{"compound": "SiIF5", "space_group": "P1", "method": "r2SCAN+D4", "density ρ [g/cm3]": 3.06, "formation energy with respect to competing phases [meV atom⁻¹]": 131}
{"compound": "CaMnN2", "space_group": "R-3m", "method": "GGA-PBE", "density ρ [g/cm3]": 4.70, "formation energy with respect to competing phases [meV atom⁻¹]": 102, "E_coh per atom [eV/atom]": 4.69}
{"compound": "Bi2O2Se", "space_group": "P-3m1", "method": "r²SCAN", "density ρ [g/cm3]": 9.05, "formation energy with respect to competing phases [meV atom⁻¹]": 72, "E_coh per atom [eV/atom]": 3.53}
{"compound": "AuHg8", "space_group": "R-3m", "method": "r²SCAN", "density ρ [g/cm3]": 13.23, "E_coh per atom [eV/atom]": 0.77, "electronic density of states at the Fermi level N(EF) [per eV per atom]": 0.275}
{"compound": "LaRu3Si2", "space_group": "Cccm", "method": "r²SCAN", "density ρ [g/cm3]": 8.35, "formation energy with respect to competing phases [meV atom⁻¹]": 99, "E_coh per atom [eV/atom]": 6.05, "electronic density of states at the Fermi level N(EF) [per eV per atom]": 0.63}
{"compound": "Li2O2", "space_group": "P4_2/mnm", "lab value": "Li2O2 (P63/mmc): density = 2.31 g/cm³", "method": "r²SCAN", "density ρ [g/cm3]": 1.98, "formation energy with respect to competing phases [meV atom⁻¹]": 46, "E_coh per atom [eV/atom]": 3.69}
{"compound": "CoPdCl4", "space_group": "P2/m", "method": "r2SCAN+rVV10", "density ρ [g/cm3]": 3.90, "formation energy with respect to competing phases [meV atom⁻¹]": 86, "E_coh per atom [eV/atom]": 3.25}
{"compound": "KFe3O6", "space_group": "Cmcm", "method": "r2SCAN+U", "density ρ [g/cm3]": 3.48, "formation energy with respect to competing phases [meV atom⁻¹]": 101}